DFT results

Crystal & Symmetry & System & Method & Third-order force as a percentage of the second-order force for classical thermal displacements & Percentage contribution of four-phonon processes to the scattering of heat-carrying phonons & Coherence contribution to lattice thermal conductivity in percent \\
\hline
In$_{5}$La$_{3}$S$_{12}$ & Ia$\bar{3}$d & 600 K & r2SCAN+rVV10 & 28 & 10 & 31 \\
RhYbSr$_{3}$O$_{6}$ & R$\bar{3}$c & 300 K & r2SCAN & 14 & 4 & 7 \\
NiSO$_{4}$ (nickel sulphate) & P2$_{1}$/m & 300 K & r2SCAN+U+rVV10 & 13 & 8 & 3 \\
LaHf2F11 & Ibam & at 300 K & r2SCAN & 17 & 24 & 46 \\
CuSe$_{2}$Br & P2$_{1}$/c & 300 K & r2SCAN+rVV10 & 23 & 14 & 8 \\
In$_{2}$ZnTeSe$_{3}$ & P1 & 300 K & r2SCAN+rVV10 & 20 & 10 & 1 \\
Rb4CaBr6 & R-3c & at 300 K & r2SCAN+rVV10 & 28 & 13 & 39 \\
SrVTeO6 & P312 & temperature: 300 K & r2SCAN & 15 & 4 & 10 \\